We ran r²SCAN on strontium difluoride (SrF₂) (Fm-3m, No. 225) (C1 fluorite lattice, fully relaxed shear along [100] on the (001) plane) and found that its d(F–F) (most elongated F–F bond, shear strain γ = 17.5%) is 2.962 angstrom, its d(F–F) (most elongated F–F bond, shear strain γ = 21%) is 2.996 angstrom and its d(F–F) (most elongated F–F bond, shear strain γ = 24.5%) is 3.037 angstrom.